DFT results

Within PBEsol, CoMo$_2$Ni$_2$ (space group I4mm) (remark: doubtful) is found to have a lattice constant c of 18.39 Å.

Rh$_3$Si$_2$ (space group P$\bar{3}$m1) (+3% isotropic strain within the (10$\bar{1}$0) plane) was studied in PBEsol, where its lattice constant c equals 5.223 Å, its density equals 8.489 g/cm³, its mean distance to the nearest neighbour equals 2.361 Å, its shortest distance from Rh to its first shell of neighbours equals 2.337 Å, its longest distance from Rh to its first shell of neighbours equals 2.921 Å and its strain normal to the (10-10) plane equals -2.641 %.